Simulation summary

We ran MACE-MPA-0 (machine-learned potential) on the (111) surface plane of CeSn$_{3}$ (Pm$\bar{3}$m) (10.9 Å film) and found that its surface energy is 0.7 J/m2.

We ran r2SCAN on the (100) surface plane of chalcostibite copper antimony disulfide (15.0 Å film) and found that its surface energy is 0.5 J/m2.

When the (010) surface plane of M'-yttrium tantalate (16.3 Å film) is calculated with PW91 (remark: doubtful: it includes the strain energy of another functional's geometry), the surface energy is 0.6 J/m2.

We ran PBEsol on the (010) surface plane of ordered Cd$_{0.75}$Zn$_{0.25}$Te (Cm) (4.5 Å film) and found that its surface energy is 0.2 J/m2.

When the (110) surface plane of half-Heusler LiCdAs (F$\bar{4}$3m) (11.2 Å film) is calculated with PBEsol (remark: doubtful: it includes the strain energy of another functional's geometry), the surface energy is 0.6 J/m2.

When the (010) surface plane of zinc silicate (Pbam) (4.7 Å film) is calculated with rigid-ion Morse (force field), the surface energy is 1.7 J/m2.

We ran PBEsol on the (110) surface plane of gamma-titanium aluminide (8.0 Å film) and found that its surface energy is 1.8 J/m2.

When the (100) surface plane of LiMnAs (P4/nmm) (3.8 Å film) is calculated with PET-OMat-S (machine-learned potential) (remark: not the ground state), the surface energy is 0.7 J/m2.